Computed values

Compound, Case, Theory, Remark, Result
Ce-doped polar orthorhombic Hf0.5Zr0.5O2 (Pca2₁) with Ce on 6.25% of cation sites, "ε_biax = -3%, (001) film, one Hf15Zr15Ce2O64 SQS, monodomain, axes: 1 long, 3 along P (P = 0 in fluorite)", DFT-LDA, not checked against measurements, C11 478 GPa; C22 403 GPa; C33 439 GPa; C23 170 GPa; C13 169 GPa; C12 231 GPa
wurtzite AlN with Mg on 33.3% of the cation sites and V on 16.7% of the cation sites, "stress-free, one quasi-random Al24Mg16V8N48 cell, single domain", HSE, not checked against measurements, C11 288 GPa; C12 123 GPa; C13 107 GPa; C33 195 GPa; C44 88 GPa
w-GaN:Sb with Sb at 16.7% of cation sites, "zero stress, one Ga40Sb8N48 special quasirandom structure (SQS), single-domain", DFT-LDA, "not checked against measurements; the gap is narrow, which makes responses unsure", C11 294 GPa; C12 112 GPa; C13 99 GPa; C33 309 GPa; C44 78 GPa
wurtzite AlN in which Hf replaces 4.17% of the cations and C replaces 4.17% of the anions, "zero stress, one Al46Hf2C2N46 special quasirandom structure (SQS), single-domain", HSE, not checked against measurements, C11 391 GPa; C12 147 GPa; C13 111 GPa; C33 351 GPa; C44 123 GPa
"columnar-ordered Sc-substituted wurtzite GaN (Sc on 16.7% of cation sites, filled columns parallel to the c axis)", "relaxed lattice, Ga40Sc8N48 simulation cell, single ferroelectric domain", r²SCAN+rVV10, not checked against measurements, C11 319 GPa; C12 143 GPa; C13 113 GPa; C33 321 GPa; C44 86 GPa
"HfO2 in the polar orthorhombic Pca2_1 structure with Gd replacing 6.25% and Ti replacing 3.12% of the cations, charge-balanced by vacancies on 1.56% of the O sites", "σ = 0, Hf29Gd2TiO63 SQS (one configuration), monodomain, direction 1 = longest axis, direction 3 = +P defined from the fluorite structure", r²SCAN, not checked against measurements, C11 348 GPa; C22 391 GPa; C33 395 GPa; C23 129 GPa; C13 107 GPa; C12 135 GPa
w-AlN:Lu with Lu at 33.3% of cation sites, "(0001) monodomain film, in-plane biaxial strain -2%, a single quasi-random Al32Lu16N48 configuration", r²SCAN+rVV10, not checked against measurements, C11 298 GPa; C12 151 GPa; C13 133 GPa; C33 270 GPa; C44 73 GPa
Si-doped polar orthorhombic Hf0.5Zr0.5O2 (Pca2₁) with Si on 6.25% of cation sites, "ε_biax = 0%, (111) film, one Hf15Zr15Si2O64 SQS, monodomain, axes: 1 long, 3 along P (P = 0 in fluorite)", r²SCAN, not checked against measurements, C11 276 GPa; C22 371 GPa; C33 376 GPa; C23 125 GPa; C13 77 GPa; C12 106 GPa
w-Al0.75Sc0.25N:Ga with Ga at 16.7% of cation sites, "(0001) monodomain film, in-plane biaxial strain +2%, a single quasi-random Al28Sc12Ga8N48 configuration", GGA-PBEsol, not checked against measurements, C11 286 GPa; C12 127 GPa; C13 120 GPa; C33 192 GPa; C44 103 GPa
"o-Hf0.5Zr0.5O2 (Pca2₁, polar) with 1.56% of O sites vacant and uncompensated", "ε_biax = -2%, (001) film, one Hf16Zr16O63 SQS, monodomain, axes: 1 long, 3 along P (P = 0 in fluorite)", DFT-LDA, not checked against measurements, C11 467 GPa; C22 404 GPa; C33 406 GPa; C23 152 GPa; C13 155 GPa; C12 215 GPa
"Al/Nb co-substituted Pca2₁ HfO2 (Al on 6.25% of cation sites, Nb on 6.25% of cation sites)", "ε_biax = 0%, (001) film, one Hf28Al2Nb2O64 SQS, monodomain, axes: 1 long, 3 along P (P = 0 in fluorite)", GGA-PBEsol, not checked against measurements, C11 338 GPa; C22 385 GPa; C33 386 GPa; C23 129 GPa; C13 100 GPa; C12 129 GPa
w-ZnO:Sr with Sr at 25% of cation sites, "zero stress, one Zn36Sr12O48 special quasirandom structure (SQS), single-domain", r²SCAN, not checked against measurements, C11 137 GPa; C12 87 GPa; C13 85 GPa; C33 144 GPa; C44 26 GPa
polar Pca2₁ phase of ZrO2 with 6.25 cat.% La and compensating vacancies on 1.56% of O sites, "ε_biax = +2%, (111) film, one Zr30La2O63 SQS, monodomain, axes: 1 long, 3 along P (P = 0 in fluorite)", DFT-LDA, not checked against measurements, C11 313 GPa; C22 349 GPa; C33 348 GPa; C23 116 GPa; C13 98 GPa; C12 118 GPa
"wurtzite AlN with B on 8.33% of the cation sites, with the dopants filling adjacent basal planes in turn", "stress-free, Al44B4N48 cell, single domain", DFT-LDA, not checked against measurements, C11 394 GPa; C12 141 GPa; C13 117 GPa; C33 385 GPa; C44 119 GPa
wurtzite AlN co-doped with Mg (8.33% of cation sites) and Zr (8.33% of cation sites), "(0001) monodomain film, in-plane biaxial strain -3%, a single quasi-random Al40Mg4Zr4N48 configuration", r²SCAN+rVV10, not checked against measurements, C11 397 GPa; C12 179 GPa; C13 122 GPa; C33 385 GPa; C44 89 GPa
wurtzite GaN co-doped with Ca (8.33% of cation sites) and Zr (8.33% of cation sites), "(0001) monodomain film, in-plane biaxial strain +2%, a single quasi-random Ga40Ca4Zr4N48 configuration", DFT-LDA, not checked against measurements, C11 274 GPa; C12 115 GPa; C13 104 GPa; C33 263 GPa; C44 83 GPa
Ti-doped polar orthorhombic ZrO2 (Pca2₁) with Ti on 6.25% of cation sites, "ε_biax = 0%, (001) film, one Zr30Ti2O64 SQS, monodomain, axes: 1 long, 3 along P (P = 0 in fluorite)", r²SCAN+rVV10, not checked against measurements, C11 313 GPa; C22 367 GPa; C33 362 GPa; C23 109 GPa; C13 77 GPa; C12 110 GPa
Pca2₁ HfO2 with 3.12% Al on cation sites and 1.56% F on anion sites, "σ = 0, Hf31AlO63F SQS (one configuration), monodomain, direction 1 = longest axis, direction 3 = +P defined from the fluorite structure", DFT-LDA, not checked against measurements, C11 407 GPa; C22 410 GPa; C33 401 GPa; C23 139 GPa; C13 126 GPa; C12 161 GPa
"Hf0.5Zr0.5O2 in the polar orthorhombic Pca2_1 structure with Gd replacing 6.25% and Ga replacing 6.25% of the cations, charge-balanced by vacancies on 3.12% of the O sites", "σ = 0, Hf14Zr14Gd2Ga2O62 SQS (one configuration), monodomain, direction 1 = longest axis, direction 3 = +P defined from the fluorite structure", DFT-LDA, not checked against measurements, C11 361 GPa; C22 395 GPa; C33 386 GPa; C23 142 GPa; C13 134 GPa; C12 156 GPa
wurtzite AlN co-doped with Li (12.5% of cation sites) and Hf (25% of cation sites), "zero stress, one Al30Hf12Li6N48 special quasirandom structure (SQS), single-domain", GGA-PBEsol, not checked against measurements, C11 264 GPa; C12 131 GPa; C13 121 GPa; C33 137 GPa; C44 100 GPa
wurtzite GaN with Zn on 8.33% of the cation sites and Sn on 8.33% of the cation sites, "stress-free, one quasi-random Ga40Zn4Sn4N48 cell, single domain", DFT-LDA, not checked against measurements, C11 342 GPa; C12 135 GPa; C13 101 GPa; C33 372 GPa; C44 87 GPa
polar o-phase of Hf0.5Zr0.5O2 (Pca2_1) with Sn substituting 6.25% of the cations and 1.56% of the O sites left vacant without charge compensation, "σ = 0, Hf15Zr15Sn2O63 SQS (one configuration), monodomain, direction 1 = longest axis, direction 3 = +P defined from the fluorite structure", r²SCAN, not checked against measurements, C11 321 GPa; C22 374 GPa; C33 372 GPa; C23 119 GPa; C13 86 GPa; C12 118 GPa
Sn-doped polar orthorhombic HfO2 (Pca2₁) with Sn on 12.5% of cation sites, "σ = 0, Hf28Sn4O64 SQS (one configuration), monodomain, direction 1 = longest axis, direction 3 = +P defined from the fluorite structure", r²SCAN, not checked against measurements, C11 265 GPa; C22 395 GPa; C33 380 GPa; C23 115 GPa; C13 51 GPa; C12 102 GPa
wurtzite AlN co-doped with Ca (8.33% of cation sites) and Hf (8.33% of cation sites), "(0001) monodomain film, in-plane biaxial strain 0%, a single quasi-random Al40Ca4Hf4N48 configuration", r²SCAN, not checked against measurements, C11 330 GPa; C12 137 GPa; C13 115 GPa; C33 290 GPa; C44 102 GPa